IrNi<sub>4</sub>, (100) thin film, ~8 Å slab cut parallel to the {310} planes of the cubic parent structure / PBEsol+DMFT / largest persistent d-electron local moment in the paramagnet: 0.612 Bohr magnetons / largest equal-time local magnetic moment of any d shell: 1.060 Bohr magnetons / QP mass enhancement: 1.878
KRhF<sub>6</sub>, (11-20) thin film, t ≈ 8 Å, outermost F atoms replaced with Cl / DFT-HSE06 / conduction band minimum below the vacuum level: 6.71 eV